Calculated properties

* P4/nmm BaZrN2(001)/F-43m AlSb(110): r2SCAN+rVV10 with HSE06 band edges valence band offset ΔE_v (positive if lower in AlSb) 0.662 eV, conduction band offset ΔE_c (positive if lower in AlSb) 1.09 eV
* Fm-3m Au(100) on a R-3m AgScO2(01-12) substrate, lattice match 3: r2SCAN+rVV10 (remark: this method failed a lab check: work of separation) work of separation per unit area 1.07 J m-2
* Fm-3m Au(100) on an I-43d Bi4Ge3O12(110) substrate: r2SCAN+rVV10 (remark: this method failed a lab check: work of separation) work of separation per unit area 0.921 J m-2
* I-42m V3S(110) on a Pm-3m MgAg(110) substrate: r2SCAN+rVV10 work of separation per unit area 2.05 J m-2, minimum interfacial distance 2.64 Å, contact potential difference -0.643 eV
* F-43m AgI(110) on a F-43m GaAs(110) substrate: r2SCAN+rVV10 work of separation per unit area 0.515 J m-2, minimum interfacial distance 2.51 Å, interface dipole Δ 0.448 eV
* P63/mcm Ti5Si3(10-10) on a P2/c MgWO4(110) substrate: r2SCAN+rVV10 minimum interfacial distance 1.97 Å, interface dipole Δ -0.975 eV
* Fd-3m Lu2Ti2O7(110)/Pm-3m SrTiO3(110): r2SCAN+rVV10 with HSE06 band edges valence band offset ΔE_v (positive if lower in SrTiO3) -0.472 eV, conduction band offset ΔE_c (positive if lower in SrTiO3) 0.464 eV
* Cmcm V2B3(010) on I4/mmm Sr3Ti2O7(001): r2SCAN+rVV10 (remark: this method failed a lab check: work of separation) work of separation per unit area 1.26 J m-2
* HfO2(001) (tetragonal zirconia type) with an Ir(001) overlayer: r2SCAN+rVV10 metal–substrate distance 1.67 Å
* Al2O3(100) (β-gallia type) with a NiAl(110) overlayer: r2SCAN+rVV10 metal–substrate distance 2.41 Å
* P4/mmm CoPt(100) on a P42/nmc HfO2(100) substrate: r2SCAN+rVV10 (remark: this method failed a lab check: work of separation) work of separation per unit area 2.19 J m-2
* Ni3FeS4 in P-43m: DFT-r2SCAN shear modulus μ 26 GPa, elastic modulus 67 GPa
* scheelite-type LiYF4(101) with a W(110) overlayer: r2SCAN+rVV10 (remark: this method failed a lab check: a work of adhesion's change between two substrates) interface separation energy 0.660 J m-2, W_ad (capped at 2γ_metal) 0.656 J m-2, θ_c 146 degrees
* Pb3Cr on an a-Al2O3 substrate: r2SCAN with HSE06 band edges (remark: a learned potential made the glass; doubtful) Schottky barrier Φ_p 4.25 eV
* P212121 BaSiO3(001) on a R-3m GeSb2Te4(0001) substrate: r2SCAN+rVV10 work of separation per unit area 0.276 J m-2, minimum interfacial distance 3.02 Å, interface dipole Δ -0.300 eV
* Fm-3m Pt(100) on I4/mcm TlInSe2(110): r2SCAN+rVV10 with HSE06 band edges (remark: this method failed a lab check: a barrier's change between two metals on one substrate) Schottky barrier Φ_n -0.00139 eV, Schottky barrier Φ_p 0.950 eV
* Fm-3m Ca(111)/Fm-3m ThO2(111) interface: r2SCAN+rVV10 with HSE06 band edges (remark: this method failed a lab check: a barrier's change between two metals on one substrate) Schottky barrier Φ_n 1.02 eV, Schottky barrier Φ_p 5.01 eV
* P4/mmm NbRu(101) on a F-43m YNiSb(110) substrate: r2SCAN+rVV10 (remark: this method failed a lab check: work of separation) work of separation per unit area 3.24 J m-2
* LaSi/Cd2SeTe(110): DFT-r2SCAN interface energy per unit area -1.05 J m-2
* Pbam PbZrO3(011)/P42/mnm SnO2(101): r2SCAN+rVV10 with HSE06 band edges valence band offset ΔE_v (positive if lower in SnO2) 1.88 eV, conduction band offset ΔE_c (positive if lower in SnO2) 2.56 eV
* P4/nmm NaMgAs(001)/P3121 Te(10-10), lattice match 2: r2SCAN+rVV10 with HSE06 band edges valence band offset ΔE_v (positive if lower in Te) 0.210 eV, conduction band offset ΔE_c (positive if lower in Te) 1.55 eV
* Fm-3m TiN(100)/Pnma InSbS3(001) interface: r2SCAN+rVV10 with HSE06 band edges (remark: this method failed a lab check: a barrier's change between two metals on one substrate) Schottky barrier Φ_n 0.128 eV, Schottky barrier Φ_p 2.02 eV
* P42/nmc HfO2(101) on P-3m1 CaCd2P2(0001): r2SCAN+rVV10 work of separation per unit area 0.760 J m-2, minimum interfacial distance 2.29 Å, interface dipole Δ 0.00363 eV
* I4/mmm Y2BiO2(001)/Fm-3m LiF(100) interface: r2SCAN+rVV10 with HSE06 band edges (remark: this method failed a lab check: a barrier's change between two metals on one substrate) Schottky barrier Φ_n 7.59 eV, Schottky barrier Φ_p 4.26 eV
* C2/m Ta2Te3(20-1) on a Fm-3m Cu(110) substrate: r2SCAN+rVV10 work of separation per unit area 1.19 J m-2, minimum interfacial distance 2.54 Å, contact potential difference 0.299 eV
* CaFI on ZrSe2: r2SCAN+rVV10 with HSE06 band edges (remark: this method failed a lab check: barrier for holes) valence band offset ΔE_v (positive if lower in CaFI) 1.04 eV
* Zr3C2Sb in P63/mmc: r2SCAN+rVV10 interfacial adhesion work W_adh with Ru(0001) at the r²SCAN+rVV10 level 4.91 J m-2
* F-43m BeTe(110) on F-43m SiGe(110): r2SCAN+rVV10 work of separation per unit area 1.80 J m-2, minimum interfacial distance 2.23 Å, interface dipole Δ -0.591 eV
* monolayer WSi2N4 stacked on monolayer HfSSe: r2SCAN+rVV10 binding energy per unit area 16.9 meV/Å^2, d_int 3.39 Å, interface dipole Δ -0.115 eV
* SiO2(110) (rutile type) with an Ag(111) overlayer: r2SCAN+rVV10 metal–substrate distance 2.22 Å
* β-Al0.75Ga1.25O3/β-Al0.5Ga1.5O3 on β-Al0.5Ga1.5O3(001): a dielectric-dependent hybrid + SOC (remark: this method failed a lab check: barrier for holes) valence band offset ΔE_v (positive if lower in β-Al0.5Ga1.5O3) -0.0858 eV
* P63mc ZnO(10-10)/Immm Na2PtO2(011): r2SCAN+rVV10 with HSE06 band edges valence band offset ΔE_v (positive if lower in Na2PtO2) -0.882 eV, conduction band offset ΔE_c (positive if lower in Na2PtO2) -1.55 eV